DFT results

We ran PET-OMat-S (machine-learned potential) on MoHf₂ [No. 139] (keeping the Ti₂Mo lattice) and found that its wavenumber of the lowest-lying optical phonon at the Brillouin zone centre (negative if imaginary) is 127.2 cm⁻¹.

When Rh₂CoTa [No. 123] is calculated with MACE-MPA-0 (machine-learned potential), the formation energy is -0.46 eV/atom.